When Hf2Ag3Au (P4mm, #99) is calculated with r2SCAN, the Ag–Ag nearest-neighbor distance is 2.85 Å, the closest Hf–Au contact distance is 2.88 Å, the closest Ag–Au contact distance is 2.89 Å and the closest Hf–Ag contact distance is 2.90 Å.
When Na3PaPu2S6 (C2/m, #12) is calculated with r2SCAN, the closest Pa–S contact distance is 2.76 Å, the closest Pu–S contact distance is 2.83 Å and the closest Na–S contact distance is 2.91 Å.
We ran r²SCAN+rVV10 on C8H8HgN4S2 (Fdd2, #43) and found that its closest C–H contact distance is 1.08 Å, its closest C–N contact distance is 1.17 Å, its closest C–S contact distance is 1.66 Å and its closest Hg–S contact distance is 2.44 Å.
When MnCoNiIn (F-43m, #216) is calculated with r2SCAN, the closest Mn–Co contact distance is 2.60 Å and the closest Ni–In contact distance is 2.60 Å.
When Y2Co2In2C (C2/m, #12) is calculated with r2SCAN, the closest Co–C contact distance is 1.76 Å, the closest Co–In contact distance is 2.54 Å and the closest Y–C contact distance is 2.60 Å.
We ran r²SCAN+U on CaFeZrNbO7 (Cc, #9) and found that its closest Fe–O contact distance is 1.85 Å, its closest Nb–O contact distance is 1.86 Å, its closest Zr–O contact distance is 2.02 Å and its closest Ca–O contact distance is 2.39 Å.
When MgPtIn (F-43m, #216) is calculated with r2SCAN, the closest Mg–Pt contact distance is 2.74 Å and the closest Pt–In contact distance is 2.74 Å.
When Sc11Pt4Au9 (Cmmm, #65) is calculated with r2SCAN, the closest Sc–Pt contact distance is 2.67 Å, the closest Pt–Au contact distance is 2.84 Å and the closest Sc–Au contact distance is 2.87 Å.
We ran r2SCAN on ZrAu6Al2 (P-3m1, #164) and found that its closest Au–Al contact distance is 2.54 Å and its closest Zr–Au contact distance is 2.92 Å.
When (NH4)2Pt(C2O4)2·2H2O (P21/c, #14) is calculated with r²SCAN+rVV10, the closest H–O contact distance is 0.97 Å, the closest N–H contact distance is 1.03 Å, the closest C–O contact distance is 1.22 Å and the closest Pt–O contact distance is 2.01 Å.
We ran r²SCAN+U+rVV10 on CrV16O41 (Pmm2) and found that its closest Cr–O contact distance is 1.55 Å and its closest V–O contact distance is 1.57 Å.
We ran r2SCAN on cubic Rb2TiF6 and found that its closest Ti–F contact distance is 1.87 Å and its closest Rb–F contact distance is 3.04 Å.